{"formula": "trigonal AlGaN2", "sg": "P3m1, no. 156", "xc": "RPA@r2SCAN", "energy relative to the R3m structure [meV/atom]": -12.40}
{"formula": "rhombohedral Au3Mg3Ge", "sg": "R-3m, no. 166", "xc": "HSE", "density of states within about 0.2 eV of the Fermi level [states/eV per atom]": 0.287}
{"formula": "HfNi2As2", "sg": "P-3m1", "xc": "PET-OMat-S (machine-learned potential)", "lowest optical phonon at the zone centre (negative if imaginary) [cm⁻¹]": 91.81}
{"formula": "monoclinic Al2TeS4", "sg": "C2/m, no. 12", "xc": "HSE06+D3", "theoretical smallest direct gap [eV]": 2.668}
{"formula": "tetragonal Pt8B3C", "sg": "P4/mmm, no. 123", "xc": "HSE", "lowest optical phonon at the zone centre (negative if imaginary) [cm⁻¹]": -185.5}
{"formula": "AgSbF6", "sg": "R-3", "xc": "AK13", "mean electronic relative permittivity": 2.101, "long-wavelength refractive index (mean over directions)": 1.450}
{"formula": "rhombohedral KHBr2", "sg": "R-3m, no. 166", "case": "uniaxially strained by -3.6% along [1-100], zero transverse strain", "xc": "r²SCAN", "lowest optical phonon at the zone centre (negative if imaginary) [cm⁻¹]": 57.02}
{"formula": "monoclinic BiSbTe3", "sg": "P2/m, no. 10", "case": "at 0.5 GPa", "xc": "r2SCAN+D3(BJ)", "lattice constant a [Å]": 7.498, "lattice constant b [Å]": 4.320, "lattice constant c [Å]": 10.60, "density [g/cm³]": 7.104, "mean distance to the nearest neighbour [Å]": 3.041, "shortest distance from Te to its first shell of neighbours [Å]": 2.983}
{"formula": "monoclinic Ni2FeS4", "sg": "C2/m, no. 12", "xc": "GGA-PBEsol", "remark": "doubtful: it relaxed to a cell whose proportions differ from the given one's by over 8%", "formation energy [eV per atom]": -0.47}
{"formula": "rhombohedral In4Se3S", "sg": "R3m, no. 160", "case": "-0.5% [11-20] uniaxial strain", "xc": "r2SCAN+D3(BJ)-ATM", "volume [Å³ per atom]": 28.9}
{"formula": "YIr3B2", "sg": "P6/mmm", "xc": "r²SCAN", "theoretical band gap [eV]": 0.00}
{"formula": "rhombohedral Ga2ZnSe2", "sg": "R-3m, no. 166", "xc": "PBEsol0", "volume [Å³ per atom]": 26.0}